Computed values

Formula  Symmetry  Case  Method  Remark  Result
AgIn4AlSe8  P-42m  -  DFT-PBEsol  -  calculated lowest direct bandgap 0.478 eV
PbSiGe2  C2/m  +1% uniaxial strain along [010]  HSEsol  -  volume per atom 25.4 Å³ per atom
RbKPdBr4  Pmmm  at p = 6 GPa  DFT (LDA)  -  volume per atom 25.7 Å³ per atom
HfTiTaN3  I4mm  -  MACE-MPA-0 (machine-learned potential)  -  G_H 116.7 GPa; Hill Young's modulus E_H 308.7 GPa; second-order elastic constant C11 496.5 GPa; second-order elastic constant C12 276.3 GPa; second-order elastic constant C13 186.2 GPa; second-order elastic constant C33 379.2 GPa
InAl2P3  I-4m2  -  AK13  -  calculated E_g 2.86 eV
Na2MnSnCl6  R3  -  DFT-PBEsol  -  electron effective mass 1.56 m_0
HgZn3SeS3  Pmm2  -  Stillinger-Weber (force field)  -  volume per atom 21.9 Å³ per atom
ZrZnGa2  P4/mmm  -  DFT-PBEsol  -  volume per atom 16.2 Å³ per atom
W3TiN4  Pm  -  r²SCAN+SOC  -  density of states N(E) averaged over approximately E_F ± 0.2 eV 0.178 states/eV per atom
CdAlPSe  R3m  -  DFT-PBEsol  -  Debye temperature Θ_D from the average sound velocity 296.1 K
Y2SiSe  P4/mmm  -  DFT-HSE06  -  volume per atom 24.3 Å³ per atom
Au3Ag2In  P-6m2  +2.25% shear, axes [11-20] and [0001]  DFT-r2SCAN  without LO-TO splitting  highest Γ-point phonon frequency 159 cm-1